Computed values

## rearranged form of bare β-Ga2O3(010), recoil ejection of O from the surface, kick along the outward normal to the O atom, which has 2 O-Ga bonds to the surface and is outermost, 1.37 nm² cell at 0 K
r²SCAN molecular dynamics results
remark: not checked against measurements
estimated outward kinetic energy of the ejected O atom after a recoil of 8.276 eV: 0.17 eV
estimated outward kinetic energy of the ejected O atom after a recoil of 9.161 eV: 1.42 eV

## fluorinated monoclinic HfO2(-111), with 18.3 F per nm², recoil ejection of O from the surface, kick 25° from the outward normal at a random open azimuth to the O atom, which has 3 O-Hf bonds to the surface and lies 1.84 Å below the highest atom, 1.31 nm² cell at 0 K
r²SCAN molecular dynamics results
remark: not checked against measurements
estimated outward kinetic energy of the ejected O atom after a recoil of 11.6 eV: 0.24 eV
estimated outward kinetic energy of the ejected O atom after a recoil of 15.62 eV: 4.03 eV